Simulation summary

| Crystal | Space group | Functional | Modulus of rigidity [GPa] | Tensile modulus [GPa] | Poisson's ratio σ | ρ [g/cm3] | Hydrostatic bulk modulus [GPa] | Elastic anisotropy index Aᵁ | experimental value |
|---|---|---|---|---|---|---|---|---|---|
| MnCr2TiSe6 | R3 | DFT (r2SCAN) | 36.3 | 94.0 | 0.29 | 5.41 | 75.9 | 0.24 | - |
| CaScGa2 | P4/mmm | DFT (r2SCAN) | 29.3 | 75.1 | 0.28 | 4.39 | 57.2 | 4.1 | - |
| Fe3Ga | Pm-3n | DFT (r2SCAN) | 51.1 | 137 | 0.34 | 7.99 | 144 | 5.3 | - |
| CuIn₅S₈ | No. 5 | DFT (r2SCAN) | 18.1 | 46.4 | 0.28 | 4.26 | 35.4 | 1.4 | Cu0.5In2.5S4 (alloy, spinel, Fd-3m): density = 4.85 g/cm³ (X-ray density) |
| MoPd₅Cu₄ | No. 123 | DFT (r2SCAN) | 64.1 | 172 | 0.35 | 10.8 | 186 | 2.2 | - |
| Co₄BP₃ | No. 6 | DFT (r2SCAN) | 147 | 362 | 0.23 | 6.76 | 225 | 0.13 | - |
| Mg2RhAu | P4/mmm | DFT (r2SCAN) | 54.2 | 140 | 0.29 | 9.09 | 111 | 0.90 | - |
| LaZrSe₃ | No. 63 | r2SCAN+rVV10 | 38.2 | 99.0 | 0.29 | 6.22 | 79.3 | 0.74 | - |
| MnCu₆Ga | No. 187 | DFT (r2SCAN) | 45.2 | 123 | 0.36 | 8.58 | 143 | 0.66 | - |
| Mg₅In₆Bi | No. 71 | DFT (r2SCAN) | 9.7 | 27.1 | 0.40 | 5.89 | 45.9 | 1.2 | - |
| Y₃AlS₆ | No. 36 | DFT (r2SCAN) | 32.7 | 84.8 | 0.30 | 3.53 | 69.5 | 0.47 | - |
| BaNd2CoS5 | I4/mcm | DFT (r2SCAN) | 37.1 | 94.1 | 0.27 | 5.10 | 67.1 | 0.07 | - |
| K₂CeAlSi₄O₁₂ | No. 15 | r2SCAN+U | 30.1 | 74.7 | 0.24 | 2.96 | 47.5 | 0.16 | - |
| C12H8BrCuN2 | P-1 | r2SCAN+rVV10 | 5.0 | 12.9 | 0.28 | 1.96 | 8.3 | 6.0 | - |
| CaCuAuGe₂ | No. 119 | DFT (r2SCAN) | 30.1 | 81.0 | 0.34 | 7.85 | 85.1 | 0.74 | - |
| Ag₂PdCr₂O₆ | No. 12 | r2SCAN+U | 30.1 | 83.6 | 0.39 | 6.04 | 121 | 16 | - |